In6AlP5As2 [R3m] / DFT (PBEsol) / cell volume per atom: 25.4 Å^3/atom
CaLaPdZn₂ [Imm2, no. 44], ε_biax = +2.4% in the (100) plane / SevenNet-l3i5 (machine-learned potential) / cell volume per atom: 23.8 Å^3/atom
Ba₂SrCl₆ [P-62m, no. 189] / r²SCAN+D3(BJ) / cell volume per atom: 27.4 Å^3/atom
Ba₄Te₃O [Pm-3m, no. 221] / PET-MAD-S 1.6+D3(BJ) (machine-learned potential) / cell volume per atom: 38.9 Å^3/atom
MgAl₂Se₄ [I-42m, no. 121] / TM / cell volume per atom: 24.6 Å^3/atom
CaAgSeCl [R-3m, no. 166], ε_biax = +1.5% in the (0001) plane / HSE06+D3 / cell volume per atom: 24.9 Å^3/atom
Hf₂Ir₂BiSb [P-4m2, no. 115] / DFT-LDA / cell volume per atom: 20.5 Å^3/atom
Ba₅In [P4/mmm, no. 123] / r2SCAN meta-GGA / cell volume per atom: 57.3 Å^3/atom